formula, symmetry, functional, D(E) averaged from about 0.2 eV below to about 0.2 eV above EF [states/eV per atom], mean Fermi speed [10⁵ m/s], Hill-averaged shear modulus GH [GPa], modulus of elasticity (Hill average) [GPa], elastic stiffness coefficient c11 [GPa], elastic stiffness coefficient c12 [GPa]
tetragonal MnFeSi2, P4/mmm, r2SCAN, 0.749, 3.375, 135.9, 348.2, 443.7, 169.8